Ba2CaBi2 (Ibam) by r2SCAN+rVV10 → Bader partial charge averaged over Ba sites 1.29 e, Bader partial charge averaged over Ca sites 1.31 e, Bader partial charge averaged over Bi sites -1.95 e
CaTi4Se8 (R-3m) by r2SCAN → Bader partial charge averaged over Ca sites 1.51 e, Bader partial charge averaged over Ti sites 1.68 e, Bader partial charge averaged over Se sites -1.03 e